Calculated properties

1. monoclinic double perovskite CoPb2TeO6 in P21/c, No. 14: r2SCAN+U formation energy per atom -1.31 eV per atom
2. In4AsP3 in P63mc: r2SCAN+rVV10 formation energy per atom -0.35 eV per atom